First-principles data

Q: What does binary-encounter-Bethe (BEB) theory on G0W0 levels//ωB97X-D3(BJ) give for gaseous GeCl4(NH3) (name: amminetetrachlorogermanium) (remark: not checked against measurements)?
A: The total EI cross section (12 eV) is 0.290 Å², the total EI cross section (15 eV) is 2.97 Å², the total EI cross section (20 eV) is 7.80 Å², the total EI cross section (30 eV) is 14.3 Å², the total EI cross section (50 eV) is 19.4 Å² and the total EI cross section (70 eV) is 20.1 Å².

Task: estimate the binary-encounter-Bethe (BEB) theory on G0W0 levels//ωB97X-D3(BJ) result for gaseous In(OMe)3 (name: trimethoxoindium) (remark: not checked against measurements).
Answer: total EI cross section (12 eV) 0.701 Å², total EI cross section (15 eV) 2.23 Å², total EI cross section (20 eV) 6.02 Å², total EI cross section (30 eV) 11.7 Å², total EI cross section (50 eV) 17.2 Å² and total EI cross section (70 eV) 18.7 Å²

Task: estimate the binary-encounter-Bethe (BEB) theory on G0W0 levels//ωB97X-D3(BJ) result for gaseous CrF3 (name: chromium trifluoride) (remark: not checked against measurements).
Answer: total EI cross section (12 eV) 0.00337 Å², total EI cross section (15 eV) 0.141 Å², total EI cross section (20 eV) 1.21 Å², total EI cross section (30 eV) 3.26 Å², total EI cross section (50 eV) 5.43 Å² and total EI cross section (70 eV) 6.40 Å²

Q: What does binary-encounter-Bethe (BEB) theory on G0W0 levels//ωB97X-D3(BJ) give for gaseous Si(OH)2(OEt)2 (name: diethoxydihydroxysilane) (remark: not checked against measurements)?
A: The total EI cross section (12 eV) is 0.221 Å², the total EI cross section (15 eV) is 1.84 Å², the total EI cross section (20 eV) is 6.20 Å², the total EI cross section (30 eV) is 13.2 Å², the total EI cross section (50 eV) is 19.5 Å² and the total EI cross section (70 eV) is 21.3 Å².